LAK on r2SCAN geometries predicts that an In atom (bonded to 5 O at 2.02 to 2.51 Å) in In-Ga-Zn oxide (amorphous, 2:3:1 metal atomic ratio) (undefected host, quenched structure no. 4) (remark: such values missed their lab check, which had only other elements; a learned potential made the glass) has a quadrupole coupling C_Q of ¹¹⁵In of 128 MHz.
r2SCAN with semicore states gives an In atom (bonded to 5 O at 2.09 to 2.24 Å) in amorphous indium-zinc oxide (5:1 In:Zn) (undefected host, quenched structure no. 7) (remark: such values missed their lab check, which had only other elements; a learned potential made the glass) a quadrupole coupling C_Q of ¹¹⁵In of -163 MHz.
HSE06 on r2SCAN geometries gives an In atom (with a share of the trapped electrons; neighbours O at 2.09, 2.13, 2.24 and 2.31 Å; nearest metal Ga at 2.95 Å; 2.21 Å from the defect) at an O vacancy holding one H (charge -1; as H on metal; the missing O was bonded to 4 In; nearest metals In at 2.1 Å, In at 2.2 Å, In at 2.3 Å, In at 2.4 Å and Ga at 2.7 Å) in amorphous indium-gallium oxide (2:1 In:Ga) (remark: such values missed their lab check, which had only other elements; a learned potential made the glass; it may ionize in a larger cell; metals trap two of the electrons, and in HSE06 such forms are almost never as stable as charge +1) a quadrupole coupling C_Q of ¹¹⁵In of 103 MHz and a field-gradient asymmetry η of 0.79.
r²SCAN gives an In atom (bonded to 5 O; 2.56 Å from the defect) at an O vacancy (charge 0; the missing O was bonded to 2 In, 1 Ga and 1 Zn; nearest metals Ga at 1.5 Å, In at 2.1 Å, In at 2.6 Å, Zn at 2.9 Å and Zn at 3.0 Å) in In-Ga-Zn oxide (amorphous, 3:2:1 metal atomic ratio) (remark: such values missed their lab check, which had only other elements; a learned potential made the glass; the sign means little, as η is near 1) a quadrupole coupling C_Q of ¹¹⁵In of -327 MHz and a field-gradient asymmetry η of 0.91.
r2SCAN with semicore states gives an In atom (bonded to 5 O at 2.05 to 2.21 Å) in In2O3 in the amorphous state (undefected host, quenched structure no. 6) (remark: such values missed their lab check, which had only other elements; a learned potential made the glass) a quadrupole coupling C_Q of ¹¹⁵In of -191 MHz.
LAK on r2SCAN geometries predicts that an In atom (bonded to 6 O at 2.05 to 2.43 Å) in amorphous indium-gallium oxide (1:1 In:Ga) (undefected host, quenched structure no. 5) (remark: such values missed their lab check, which had only other elements; a learned potential made the glass) has a quadrupole coupling C_Q of ¹¹⁵In of -284 MHz.
r²SCAN gives an In atom (neighbours O at 2.08, 2.10, 2.16 and 2.17 Å; H at 1.89 Å; nearest metal Ga at 3.22 Å; 1.89 Å from the defect) at two interstitial H from a split H2 (charge 0; as one H on metal and a hydroxyl; the metals nearest to either H are In at 1.9 Å, In at 2.0 Å, In at 2.5 Å, In at 2.6 Å and In at 2.7 Å) in In-Ga-Zn oxide (amorphous, 10:1:1 metal atomic ratio) (remark: such values missed their lab check, which had only other elements; a learned potential made the glass; the sign means little, as η is near 1) a quadrupole coupling C_Q of ¹¹⁵In of 206 MHz and a field-gradient asymmetry η of 0.94.
HSE06 on r2SCAN geometries gives an In atom (bonded to 6 O; 3.80 Å from the defect) at interstitial H (charge -1; as a hydroxyl; nearest metals Zn at 2.5 Å, Ga at 2.7 Å, In at 2.7 Å, Zn at 2.7 Å and In at 2.9 Å) in In-Ga-Zn oxide (amorphous, 3:1:1 metal atomic ratio) (remark: such values missed their lab check, which had only other elements; a learned potential made the glass; it may ionize in a larger cell; metals trap two of the electrons, and in HSE06 such forms are almost never as stable as charge +1) a quadrupole coupling C_Q of ¹¹⁵In of -316 MHz.
r2SCAN with semicore states predicts that an In atom (bonded to 6 O at 2.08 to 2.27 Å) in amorphous indium-zinc oxide (1:1 In:Zn) (undefected host, quenched structure no. 7) (remark: such values missed their lab check, which had only other elements; a learned potential made the glass) has a quadrupole coupling C_Q of ¹¹⁵In of -218 MHz.
LAK on r2SCAN geometries gives an In atom (bonded to 6 O at 2.12 to 2.22 Å) in amorphous In-Zn oxide (In:Zn = 2:1) (defect-free, quenched sample 4) (remark: such values missed their lab check, which had only other elements; a learned potential made the glass) a quadrupole coupling C_Q of ¹¹⁵In of 144 MHz.
LAK on r2SCAN geometries predicts that an In atom (bonded to 6 O; 2.71 Å from the defect) at interstitial H (charge +1; as a hydroxyl; nearest metals In at 2.7 Å, In at 2.8 Å, In at 3.0 Å, Ga at 3.2 Å and Ga at 3.3 Å) in amorphous InGaZnO4 with a low mass density of 5.53 g cm⁻³ (remark: such values missed their lab check, which had only other elements; a learned potential made the glass; includes a lasting rearrangement of the glass; the sign means little, as η is near 1) has a quadrupole coupling C_Q of ¹¹⁵In of -199 MHz.
r²SCAN gives an In atom (bonded to 5 O; 2.49 Å from the defect) at an O vacancy holding one H (charge -1; as H on metal; the missing O was bonded to 2 In and 2 Zn; nearest metals Zn at 1.8 Å, Zn at 2.0 Å, In at 2.3 Å, In at 2.7 Å and Zn at 3.4 Å) in amorphous indium-zinc oxide (1:5 In:Zn) (remark: such values missed their lab check, which had only other elements; a learned potential made the glass; it may ionize in a larger cell; metals trap two of the electrons, and in HSE06 such forms are almost never as stable as charge +1) a quadrupole coupling C_Q of ¹¹⁵In of 292 MHz and a field-gradient asymmetry η of 0.30.